Simulation summary

Si0.5Ge0.5(100)-(2×1), with one H on each dimer atom, then modified (added HCl: 0.8 per nm²), recoil ejection of SiH2 from the surface, kick along the outward normal to the group SiH2 as a whole, which has 2 Si-Si bonds to the surface and whose Si lies 1.84 Å below the highest atom, 1.22 nm² cell at 0 K by r2SCAN (remark: Bader's method divides the host's own bonds unreliably) => q(Si) of the kicked atom (Bader partitioning, before recoil) 1.30 e, mean partial charge from Bader analysis on the silicon attached to it before momentum transfer 0.15 e
dimerized Si(100) (2×1) carrying 0.8 Cl atoms/nm² on former H sites of an adlayer of one H per dimer atom, recoil ejection of SiCl from the surface, center-of-mass impulse on SiCl along the outward normal, with its Si atom 1.94 Å below the highest atom and 3 Si-Si bonds to the substrate, cell area 1.18 nm², T = 0 K by r2SCAN (remark: Bader's method divides the host's own bonds unreliably) => q(Si) of the kicked atom (Bader partitioning, before recoil) 0.57 e, mean partial charge from Bader analysis on the silicon attached to it before momentum transfer 0.21 e